DFT results

| formula | system | functional | remark | result |
|---|---|---|---|---|
| α-GaN | (O_{N}–V_{Ga}) defect complex, spin-polarized, total moment 1 μB at charge state -1 and 0 μB at charge state -2 | r2SCAN | such values missed their lab check | relaxation energy (charge -1, from the geometry of charge -2) 0.33 eV; Huang Rhys factor (charge -1, from the geometry of charge -2) 7.4; effective phonon energy (charge -1, along the -1/-2 configuration coordinate) 32 meV; relaxation energy (charge -2, from the geometry of charge -1) 0.51 eV; Huang Rhys factor (charge -2, from the geometry of charge -1) 11; effective phonon energy (charge -2, along the -1/-2 configuration coordinate) 39 meV |
| α-quartz SiO2 | (B_{Si}–Ge_{Si}) defect complex, total magnetic moment 1 μB for q = -2 and 0 μB for q = -3, metastable configuration at q = -3 | HSE06 | one charge is never the lowest (negative U); the pair isn't bound at some charges; an unsure charge correction; such values missed their lab check | relaxation energy (charge -2, from the geometry of charge -3) 1.92 eV; relaxation energy (charge -3, from the geometry of charge -2) 2.40 eV |